Computed values

Crystal; Case; Theory; Remark; Shortest interatomic distance from the H atom to a bonded neighbor, Ti [Å]; Atoms-in-molecules (AIM) net charge on the hydrogen atom [e]
interstitial H in a stack of monoclinic HfO2(010) between TiN(001) electrodes; 3.1 Å inside the electrode from interface 1, 9.4×10¹³ per cm²; DFT-r2SCAN; one site in one model; 1.71; -0.37